Computed values

At the r²SCAN+rVV10 level, a free-standing (111) slab of cubic (Fm-3m) HfO₂ with 5 cation layers (at -1.5% biaxial strain, bare, held to its symmetry) (remark: not checked against measurements; keeps its phase only while its symmetry is held) shows a surface energy (mean of both faces, relative to the equally strained crystal) of 1.20 J/m², an energy relative to the bulk monoclinic (P21/c) phase without strain of 537.2 meV per cation, an energy above the lowest structure found for this film of 20 meV per cation and a magnitude of the difference between its faces' vacuum levels of 0.00 eV. At the r²SCAN+rVV10 level, a free-standing (-101) film of 8 cation layers cut from monoclinic (P21/c) Hf0.5Zr0.5O2 (Hf and Zr in alternate planes, with 1 HCl taken up on each face per 35 Å² cell) (remark: not checked against measurements) shows a surface energy (mean of both faces, relative to the crystal and free HCl at 0 K) of 0.68 J/m², an energy relative to the bulk monoclinic (P21/c) phase and free HCl at 0 K of 185.7 meV per cation and an energy change from the bare film (per HCl taken up, negative if favorable) of -2.290 eV. At the one-shot HSE06 on r²SCAN+rVV10 orbitals and geometries level, a free-standing (111) slab of monoclinic (P21/c) ZrO₂ with 5 cation layers (with 1 × (O replaced by 2 Cl) on each face per 49 Å² cell) (remark: not checked against measurements) shows a surface energy (mean of both faces, relative to the crystal and free HCl and H2O at 0 K) of 0.79 J/m², an energy relative to the bulk monoclinic (P21/c) phase and free HCl and H2O at 0 K of 245.0 meV per cation, an energy change from the bare film (per O replaced by 2 Cl, taking up HCl and giving off H2O, negative if favorable) of -1.382 eV and a change in ionisation energy from the bare film (from the bulk band edge, mean of both faces) of 1.19 eV. According to r²SCAN on r²SCAN+rVV10 geometries, a free-standing rock-salt (Fm-3m) GaN(100) slab with 9 cation layers (bare) (remark: not checked against measurements) has a surface energy (mean of both faces) of 1.09 J/m², an energy relative to the bulk wurtzite (P63mc) phase of 1064.1 meV per cation, an energy of the crystal that it was cut from relative to the bulk wurtzite (P63mc) phase of 929.5 meV per cation and a magnitude of the difference between its faces' vacuum levels of 0.00 eV. According to LDA on r²SCAN+rVV10 geometries, C2/m β-Ga₂O₃ as a free-standing (100) film of 6 cation layers (indexed on a 12.2 × 3.0 × 5.8 Å cell, at -2% biaxial strain, bare) (remark: not checked against measurements) has a surface energy (mean of both faces, relative to the equally strained crystal) of 0.70 J/m², an energy relative to the bulk β (C2/m) phase without strain of 126.8 meV per cation, an energy of the equally strained crystal that it was cut from relative to the bulk β (C2/m) phase without strain of 3.1 meV per cation and a magnitude of the difference between its faces' vacuum levels of 0.00 eV. According to optB88-vdW//rev-vdW-DF2, the Rh₂Si(012) surface [Pnma] (outer planes as cut: Rh/Rh/Rh/Rh at depths of 0.0/0.1/0.7/0.8 Å, axes: 5.5 × 3.9 × 7.4 Å) (remark: not checked against measurements) has a surface energy (at mid-range chemical potentials) of 2.50 J/m². At the r²SCAN+rVV10//rev-vdW-DF2 level, the Al₂Pt(331) surface [Fm3̄m] (outer planes as cut: Al/Pt/Al/Al at depths of 0.0/0.3/0.7/1.4 Å) (remark: not checked against measurements) shows a surface energy of 1.68 J/m². At the one-shot HSE06 on r²SCAN+rVV10 orbitals and geometries level, a free-standing brookite TiO₂(210) slab with 4 cation layers (indexed on a 9.2 × 5.4 × 5.1 Å cell, bare) (remark: not checked against measurements) shows a surface energy (mean of both faces) of 0.77 J/m².